First-principles data

orthorhombic BiCrGeO5 in Pnnm
functional: r2SCAN+U+rVV10
formation energy: -1.81 eV/atom

tetragonal LiLa2Rh4As3(1 1 3) surface in P-4m2
functional: r²SCAN
surface formation energy: 1.15 J/m2

orthorhombic Ba4Mg5In2P8 in Fddd
functional: HSEsol
formation energy: -0.91 eV/atom

orthorhombic BaFeGaO4 in Cmc21
functional: HSE06
calculated band-gap energy: 4.69 eV